{"formula": "HgN₂Sn", "sg": "#187", "xc": "LDA", "remark": "doubtful", "DOS(E_F) [states/eV per atom]": 0.342}
{"formula": "AlInN₆Sc₄", "sg": "#12", "case": "+0.5% uniaxial strain along [010]", "xc": "PBEsol", "calculated E_g [eV]": 0.86}
{"formula": "Ge₇Si", "sg": "#215", "case": "+0.8% biaxial strain in the (111) plane", "xc": "LDA", "remark": "without LO-TO splitting", "highest phonon wavenumber at q = 0 (without LO–TO splitting) [1/cm]": 386}
{"formula": "As₄CdGeP₂", "sg": "#187", "case": "at 6 GPa", "xc": "PBE+D3(BJ)", "average volume per atom [Å3/atom]": 17.5}